Simulation summary

Formula & Symmetry & Theory & Density ρ [g cm⁻³] & Energy above the lowest-energy combination of other phases [meV per atom] & Atomization energy per atom [eV atom⁻¹] \\
\hline
TlAuS3 & C2/c & r2SCAN+rVV10 & 6.69 & 47 & 3.22 \\